Calculated properties

At the rev-vdW-DF2 level, an ordered monolayer of the amine C10H6F17N (R-NH2 → RNH2*, R = 1H,1H,2H,2H-perfluorodecyl) on adsorbate-free Rh(111) surface (remark: not checked against measurements; a small difference, which magnifies errors) shows a reaction energy per added molecule (on going from 2.30 to 2.68 per nm², negative if favourable) of -1.9 eV and a reaction energy per added molecule (on going from 2.68 to 3.22 per nm², negative if favourable) of -1.2 eV. According to rev-vdW-DF2, an ordered monolayer of the carboxylic acid C8H8O2 (R-COOH → RCOO* + H*, R = benzyl, H* on a surface anion) on bare rutile TiO2(110) (remark: not checked against measurements; sensitive to the slab's thickness; a small difference, which magnifies errors; at one density or more, not every molecule is bonded to the surface; at one density or more, protons moved, so the layer isn't quite the equation's product) has a reaction energy per added molecule (on going from 3.49 to 5.23 per nm², negative if favourable) of -0.6 eV. According to rev-vdW-DF2, an ordered monolayer of the thiol C6H6S (R-SH → RS* + ½ H2, R = phenyl) on clean NiAl(110) surface (remark: not checked against measurements; a small difference, which magnifies errors) has a reaction energy per added molecule (on going from 3.46 to 4.33 per nm², negative if favourable) of -1.3 eV.